DFT (r2SCAN) predicts that monoclinic aluminum selenide (Al2Se3) (#9) has an elastic stiffness constant C46 of -1.4 GPa. r2SCAN+rVV10 and r2SCAN gives monoclinic Na(CH4ON2)Cl·H2O (#5) an elastic stiffness constant C11 of 45.9 GPa, an elastic stiffness constant C12 of 14.7 GPa, an elastic stiffness constant C13 of 12.6 GPa, an elastic stiffness constant C22 of 27.6 GPa, an elastic stiffness constant C23 of 14.7 GPa and an elastic stiffness constant C33 of 31.1 GPa. DFT (r2SCAN) predicts that tetragonal copper zinc silicon selenide (Cu2ZnSiSe4) (#82) has an elastic stiffness constant C11 of 98.5 GPa, an elastic stiffness constant C12 of 56.0 GPa, an elastic stiffness constant C13 of 59.1 GPa, an elastic stiffness constant C33 of 98.1 GPa, an elastic stiffness constant C44 of 43.0 GPa and an elastic stiffness constant C66 of 42.8 GPa. r2SCAN+rVV10 and r2SCAN predicts that orthorhombic Rb2Ga2P2S9 (#31) has an elastic stiffness constant C11 of 62.6 GPa, an elastic stiffness constant C12 of 6.1 GPa, an elastic stiffness constant C13 of 9.6 GPa, an elastic stiffness constant C22 of 28.0 GPa, an elastic stiffness constant C23 of 7.7 GPa and an elastic stiffness constant C33 of 37.3 GPa. DFT (r2SCAN) predicts that monoclinic CaZn3O4 (#8) has an elastic stiffness constant C11 of 161 GPa, an elastic stiffness constant C12 of 99.1 GPa, an elastic stiffness constant C13 of 99.7 GPa, an elastic stiffness constant C22 of 180 GPa, an elastic stiffness constant C23 of 103 GPa and an elastic stiffness constant C33 of 167 GPa. DFT (r2SCAN) gives hexagonal lanthanum fluoride selenide (LaSeF) (#187) an elastic stiffness constant C11 of 168 GPa, an elastic stiffness constant C12 of 88.2 GPa, an elastic stiffness constant C13 of 33.7 GPa, an elastic stiffness constant C33 of 142 GPa and an elastic stiffness constant C44 of 36.6 GPa. DFT (r2SCAN) predicts that monoclinic WTe3O12 (#3) has an elastic stiffness constant C11 of 89.4 GPa, an elastic stiffness constant C12 of 54.0 GPa, an elastic stiffness constant C13 of 25.5 GPa, an elastic stiffness constant C22 of 198 GPa, an elastic stiffness constant C23 of 103 GPa and an elastic stiffness constant C33 of 199 GPa. DFT (r2SCAN) predicts that monoclinic Lu15YO24 (#5) has an elastic stiffness constant C44 of 83.4 GPa, an elastic stiffness constant C55 of 62.9 GPa, an elastic stiffness constant C66 of 81.4 GPa, an elastic stiffness constant C15 of -0.1 GPa, an elastic stiffness constant C25 of 0.0 GPa and an elastic stiffness constant C35 of 0.0 GPa. r2SCAN and HSE06 predicts that hexagonal Gd3CuSiS7 (#173) has an elastic stiffness constant C11 of 132 GPa, an elastic stiffness constant C12 of 41.9 GPa, an elastic stiffness constant C13 of 53.0 GPa, an elastic stiffness constant C33 of 101 GPa and an elastic stiffness constant C44 of 39.7 GPa. r2SCAN+rVV10 and r2SCAN predicts that cubic Na3SbSe4 (I-43m) has an elastic stiffness constant C11 of 39.4 GPa, an elastic stiffness constant C12 of 16.6 GPa and an elastic stiffness constant C44 of 4.2 GPa. r2SCAN+rVV10 and r2SCAN gives monoclinic CaGeSe2 (#6) an elastic stiffness constant C46 of 2.6 GPa. DFT (r2SCAN) gives orthorhombic Sr2LaTaN4 (#31) an elastic stiffness constant C11 of 125 GPa, an elastic stiffness constant C12 of 88.0 GPa, an elastic stiffness constant C13 of 67.0 GPa, an elastic stiffness constant C22 of 139 GPa, an elastic stiffness constant C23 of 78.1 GPa and an elastic stiffness constant C33 of 84.7 GPa. r2SCAN+rVV10 and r2SCAN predicts that Zn2In2S5 (P63mc) has an elastic stiffness constant C11 of 109 GPa, an elastic stiffness constant C12 of 48.8 GPa, an elastic stiffness constant C13 of 40.2 GPa, an elastic stiffness constant C33 of 94.9 GPa and an elastic stiffness constant C44 of 16.8 GPa. DFT (r2SCAN) gives RbSr(CO3)F (P-6m2) an elastic stiffness constant C11 of 91.8 GPa, an elastic stiffness constant C12 of 34.4 GPa, an elastic stiffness constant C13 of 23.6 GPa, an elastic stiffness constant C33 of 101 GPa and an elastic stiffness constant C44 of 16.6 GPa. DFT (r2SCAN) gives orthorhombic sodium germanate (Na2GeO3) (#36) an elastic stiffness constant C11 of 118 GPa, an elastic stiffness constant C12 of 54.8 GPa, an elastic stiffness constant C13 of 34.3 GPa, an elastic stiffness constant C22 of 98.3 GPa, an elastic stiffness constant C23 of 37.4 GPa and an elastic stiffness constant C33 of 88.0 GPa. r2SCAN+rVV10 and r2SCAN predicts that rhombohedral CdAlAsSe (#160) has an elastic stiffness constant C11 of 105 GPa, an elastic stiffness constant C12 of 43.0 GPa, an elastic stiffness constant C13 of 40.8 GPa, an elastic stiffness constant C33 of 127 GPa, an elastic stiffness constant C44 of 23.2 GPa and an elastic stiffness constant C14 of -8.9 GPa. DFT (r2SCAN) gives orthorhombic silver(III) oxide (Ag2O3) (#43) an elastic stiffness constant C11 of 197 GPa, an elastic stiffness constant C12 of 73.6 GPa, an elastic stiffness constant C13 of 73.8 GPa, an elastic stiffness constant C22 of 202 GPa, an elastic stiffness constant C23 of 85.4 GPa and an elastic stiffness constant C33 of 85.1 GPa. r2SCAN+U and HSE06 gives orthorhombic Sr2FeGaO5 (#36) an elastic stiffness constant C44 of 61.9 GPa, an elastic stiffness constant C55 of 58.1 GPa and an elastic stiffness constant C66 of 68.1 GPa. r2SCAN+rVV10 and r2SCAN gives In2S3 (Cmc21) an elastic stiffness constant C11 of 97.7 GPa, an elastic stiffness constant C12 of 24.8 GPa, an elastic stiffness constant C13 of 39.4 GPa, an elastic stiffness constant C22 of 41.0 GPa, an elastic stiffness constant C23 of 12.9 GPa and an elastic stiffness constant C33 of 123 GPa. DFT (r2SCAN) predicts that Sc2(SeO3)3·3H2O (R3c) has an elastic stiffness constant C11 of 74.0 GPa, an elastic stiffness constant C12 of 28.2 GPa, an elastic stiffness constant C13 of 24.7 GPa, an elastic stiffness constant C33 of 54.8 GPa, an elastic stiffness constant C44 of 31.0 GPa and an elastic stiffness constant C14 of -8.4 GPa. r2SCAN+rVV10 and r2SCAN gives tetragonal AuScTe2 (#113) an elastic stiffness constant C11 of 81.6 GPa, an elastic stiffness constant C12 of 44.6 GPa, an elastic stiffness constant C13 of 48.2 GPa, an elastic stiffness constant C33 of 79.6 GPa, an elastic stiffness constant C44 of 30.2 GPa and an elastic stiffness constant C66 of 47.4 GPa. r2SCAN+rVV10 and r2SCAN gives trigonal C7H3N2NaO6 (#152) an elastic stiffness constant C11 of 51.4 GPa, an elastic stiffness constant C12 of 18.9 GPa, an elastic stiffness constant C13 of 13.7 GPa, an elastic stiffness constant C33 of 31.3 GPa, an elastic stiffness constant C44 of 12.7 GPa and an elastic stiffness constant C14 of -5.1 GPa. r2SCAN+rVV10 and PBEsol+U gives orthorhombic Ag2MnGeSe4 (#31) an elastic stiffness constant C44 of 11.6 GPa, an elastic stiffness constant C55 of 10.6 GPa and an elastic stiffness constant C66 of 8.8 GPa. DFT (r2SCAN) gives monoclinic Sr4Zr4O11 (#6) an elastic stiffness constant C44 of 79.5 GPa, an elastic stiffness constant C55 of 92.3 GPa, an elastic stiffness constant C66 of 75.2 GPa, an elastic stiffness constant C15 of -0.7 GPa, an elastic stiffness constant C25 of -3.5 GPa and an elastic stiffness constant C35 of 3.7 GPa. DFT (r2SCAN) predicts that tetragonal Ag2ScInS4 (#82) has an elastic stiffness constant C11 of 67.7 GPa, an elastic stiffness constant C12 of 53.7 GPa, an elastic stiffness constant C13 of 55.1 GPa, an elastic stiffness constant C33 of 70.6 GPa, an elastic stiffness constant C44 of 15.4 GPa and an elastic stiffness constant C66 of 17.7 GPa. r2SCAN+rVV10 and r2SCAN predicts that hexagonal LiClO4·3H2O (#186) has an elastic stiffness constant C11 of 59.7 GPa, an elastic stiffness constant C12 of 24.5 GPa, an elastic stiffness constant C13 of 12.2 GPa, an elastic stiffness constant C33 of 34.8 GPa and an elastic stiffness constant C44 of 11.5 GPa. r2SCAN+rVV10 and r2SCAN gives tetragonal Ag6TaNbS8 (#115) an elastic stiffness constant C11 of 40.3 GPa, an elastic stiffness constant C12 of 28.1 GPa, an elastic stiffness constant C13 of 10.7 GPa, an elastic stiffness constant C33 of 58.1 GPa, an elastic stiffness constant C44 of 6.1 GPa and an elastic stiffness constant C66 of 23.6 GPa. r2SCAN+rVV10 and r2SCAN gives monoclinic CaSn3S4 (#6) an elastic stiffness constant C11 of 64.8 GPa, an elastic stiffness constant C12 of 41.1 GPa, an elastic stiffness constant C13 of 19.7 GPa, an elastic stiffness constant C22 of 91.0 GPa, an elastic stiffness constant C23 of 16.8 GPa and an elastic stiffness constant C33 of 92.1 GPa. r2SCAN+rVV10 and r2SCAN predicts that CdZnTeSe (R3m) has an elastic stiffness constant C11 of 84.0 GPa, an elastic stiffness constant C12 of 39.5 GPa, an elastic stiffness constant C13 of 34.9 GPa, an elastic stiffness constant C33 of 91.6 GPa, an elastic stiffness constant C44 of 15.7 GPa and an elastic stiffness constant C14 of -6.9 GPa. r2SCAN+rVV10 and r2SCAN gives orthorhombic ZrSiTe4 (#36) an elastic stiffness constant C11 of 94.2 GPa, an elastic stiffness constant C12 of 13.9 GPa, an elastic stiffness constant C13 of 14.3 GPa, an elastic stiffness constant C22 of 32.0 GPa, an elastic stiffness constant C23 of 16.3 GPa and an elastic stiffness constant C33 of 80.0 GPa. r2SCAN+U and HSE06 gives MgMn2SnO6 (R3) an elastic stiffness constant C15 of -1.1 GPa. r2SCAN+rVV10 and r2SCAN gives tetragonal Cu2GaAlTe4 (#82) an elastic stiffness constant C11 of 82.0 GPa, an elastic stiffness constant C12 of 46.1 GPa, an elastic stiffness constant C13 of 46.9 GPa, an elastic stiffness constant C33 of 81.8 GPa, an elastic stiffness constant C44 of 37.2 GPa and an elastic stiffness constant C66 of 37.1 GPa.